First-principles data

According to LDA (VWN), TiZrCr2N4 in C2/m, No. 12 (moments aligned in the same direction) has a N(E) within ~0.4 eV of EF of 0.425 states/eV per atom, a spin polarisation in the vicinity of the Fermi level of -1.51 % and a largest local magnetic moment (spin contribution) of 1.954 μB.
According to HSE, CaNaAuGeS4 in C2 has a minimum first-shell coordination distance d_min of Ca of 2.847 angstrom and a longest Ca bond length in the first coordination shell of 3.565 angstrom.
According to SevenNet-0 (machine-learned potential), Co3N in P6322, No. 182 has a volume per atom of 10 A^3/atom.
According to GGA-PBEsol, AlIn3Sc2N6 in P3m1, No. 156 has a computed bandgap of 1.0 eV.
According to HSE, Ba2HgSbBi in Cmc21, No. 36 ((001) in-plane biaxial strain of +1.5%, no out-of-plane cell relaxation) has a computed minimum vertical band gap of 0.232 eV.
According to r²SCAN, NbTe in P63/mmc, No. 194 ((11-20) in-plane biaxial strain of +2%, no out-of-plane cell relaxation) has a nearest-neighbor distance averaged over all atoms of 2.827 angstrom, a minimum first-shell coordination distance d_min of Nb of 2.690 angstrom and a longest Nb bond length in the first coordination shell of 2.984 angstrom.
At the SevenNet-0+D3(BJ) (machine-learned potential) level, Nb4Ca2Ba3O15 in P3m1, No. 156 (remark: without LO-TO splitting) shows a maximum zone-center phonon frequency (no LO-TO splitting) of 842 cm^-1.
According to rev-vdW-DF2, PtTiS2Se2 in P-3m1, No. 164 has a c44 of 16.81 GPa and a VRH Poisson's ratio of 0.253.